Task: estimate the r²SCAN result for Ba<sub>2</sub>Ga<sub>3</sub>Si<sub>3</sub>In<sub>2</sub> (C2, monoclinic) (remark: doubtful: it includes the strain energy of another functional's geometry).
Answer: energy relative to the composition-weighted average of BaGa<sub>3</sub>In and BaSi<sub>3</sub>In in their I4mm forms 20.01 meV per atom